| Compound | Symmetry | System | Method | Result |
|---|---|---|---|---|
| La5Mn3N8 | Pmmm | transition: Néel | r2SCAN linear response | linear-response MFA antiferromagnetic transition temperature T_N 843 K; Weiss constant θ from linear-response Jij -939 K; spin-wave bandwidth (linear response) 124 meV; spin-wave velocity vsw from linear-response theory 49.0 km/s |
| Mn2CoPd2 | I4/mmm | transition: Néel | r2SCAN linear response | linear-response MFA antiferromagnetic transition temperature T_N 1000 K; Weiss constant θ from linear-response Jij 441 K; spin-wave bandwidth (linear response) 588 meV |